First-principles data

At the r2SCAN meta-GGA level, the (0001) surface of theta-Ni2Si (space group P63/mmc) (no spin) shows a surface formation energy of 1.93 J/m^2.
At the r2SCAN+rVV10 level, the (023) facet of (CO2)(SO2F2) (space group Cmm2) shows a surface formation energy of 0.13 J/m^2.
According to r2SCAN meta-GGA, the (110) surface of B4AsP3 (space group I-42m) has a surface formation energy of 1.95 J/m^2.
According to r2SCAN meta-GGA, the (110) surface of Cs4Li4Cu2Ga2Se5S3 (space group P1) has a surface formation energy of 0.35 J/m^2.
At the r2SCAN+rVV10 level, the (121) facet of In2GeS4 (space group Imma) shows a surface formation energy of 0.43 J/m^2.
According to r2SCAN+rVV10, the (01-15) surface of CdInPS (space group R3m) (remark: may be polar) has a surface formation energy of 0.95 J/m^2.
At the r2SCAN meta-GGA level, the (110) facet of Ge2Si (space group I4/mmm) shows a surface formation energy of 1.11 J/m^2.
At the r2SCAN meta-GGA level, the (010) surface of Cu3Mn2TaO6 (space group C2/m) shows a surface formation energy of 0.61 J/m^2.